Simulation summary

optB88-vdW run on Ta6ZrHfGe4 (space group No. 38) finished: calculated electronic band gap = 0.00 eV
SOGGA run on wurtz-stannite HgCu2SiS4 finished: volume = 18.6 Å3/atom
DFT-r2SCAN run on Mg2PbAs2O8 (space group No. 148) (remark: doubtful) finished: harmonic average of the effective mass of holes over crystal directions = 2.537 m_0
r2SCAN-L run on CdMgB4 (space group No. 69) (remark: doubtful: it includes the strain energy of another functional's geometry) finished: relative energy E_rel (reference: Pmmm ordering) = -3.935 meV atom⁻¹
DFT-HSE06 run on PbPt2Si2 (space group No. 194) finished: DOS near EF (about ±0.2 eV) = 0.272 states/eV per atom
MACE-MPA-0 (machine-learned potential) run on FePt7Si2 (space group I4/mmm) finished: lowest zone-center optical phonon frequency (negative if imaginary) = 59.05 cm-1
DFT (LDA) run on ScSi2 (space group Fm-3m) finished: DOS near EF (about ±0.2 eV) = 0.488 states/eV per atom, avg. Fermi velocity vF = 7.601 10⁵ m/s, energy relative to the Cmcm phase = 652.0 meV atom⁻¹
WC run on PtAgRbF6 (space group No. 149) (remark: doubtful: it includes the strain energy of another functional's geometry) finished: formation energy = -1.67 eV atom⁻¹
rev-vdW-DF2 run on WSeTe (space group No. 164) finished: formation energy = -0.27 eV atom⁻¹
HSE12s run on Au3Ag2MgSr (space group No. 5), cell parameters taken from CaMgAg2Au3 finished: calculated electronic band gap = 0.00 eV
DFT-r2SCAN run on Fe2Y4Cd3 (space group No. 10), spin polarisation off finished: DOS near EF (about ±0.4 eV) = 0.878 states/eV per atom
MS1 run on V2NbGe (space group No. 40) finished: DOS near EF (about ±0.2 eV) = 1.277 states/eV per atom